{"formula": "α-aluminum(III) oxide", "case": "Al-site Mg complexed with O-site C, 0 charge state, S = 1/2, symmetry close to C1", "xc": "DFT-HSE06", "total net spin on aluminum atoms [electrons]": 0.07, "total net spin on carbon atoms [electrons]": 0.70, "total net spin on magnesium atoms [electrons]": 0.03, "total net spin on oxygen atoms [electrons]": 0.20}
{"formula": "aluminium nitride", "case": "H interstitial complexed with Al-site Zn, +1 charge state, S = 1/2, symmetry close to Cs", "xc": "r2SCAN on HSE06 geometries", "total net spin on aluminum atoms [electrons]": 0.01, "total net spin on hydrogen atoms [electrons]": 0.00, "total net spin on nitrogen atoms [electrons]": 0.93, "total net spin on zinc atoms [electrons]": 0.06}
{"formula": "hexagonal La2O3", "sg": "P-3m1", "case": "Al on La's site next to N on O's site, charge +2, spin 1/2, on the O site with 4 La at a mean 2.39 Å, about C1 symmetry", "xc": "DFT-HSE06", "total net spin on aluminum atoms [electrons]": 0.01, "total net spin on lanthanum atoms [electrons]": 0.01, "total net spin on nitrogen atoms [electrons]": 0.68, "total net spin on oxygen atoms [electrons]": 0.30}
{"formula": "ordered Hf₀.₅Zr₀.₅O₂", "sg": "Pc", "case": "O monovacancy complexed with Zr-site Al, ferroelectric orthorhombic phase with alternating (001) planes of Hf and Zr, q = 0, S = 1/2, at the O site neighboring 2 Hf and 2 Zr at 2.19 Å on average, near-C1 symmetry", "xc": "DD-PBE0 on HSE06 geometries", "total net spin on aluminum atoms [electrons]": 0.00, "total net spin on hafnium atoms [electrons]": 0.32, "total net spin on oxygen atoms [electrons]": 0.31, "total net spin on zirconium atoms [electrons]": 0.37}
{"formula": "alpha-quartz GeO2", "sg": "P3121", "case": "Al on Ge's site, charge +1, spin 1, about C2 symmetry", "xc": "DD-PBE0 on HSE06 geometries", "total net spin on aluminum atoms [electrons]": -0.01, "total net spin on germanium atoms [electrons]": -0.02, "total net spin on oxygen atoms [electrons]": 2.04}
{"formula": "HfO2", "sg": "Pca21", "case": "Al on Hf's site next to Sc on Hf's site, charge -1, spin 1/2, about C1 symmetry", "xc": "PBEsol on HSE06 geometries", "remark": "this charge is never the stable one; the electron may be partly the host's own", "total net spin on aluminum atoms [electrons]": -0.01, "total net spin on hafnium atoms [electrons]": -0.01, "total net spin on oxygen atoms [electrons]": 1.02, "total net spin on scandium atoms [electrons]": 0.00}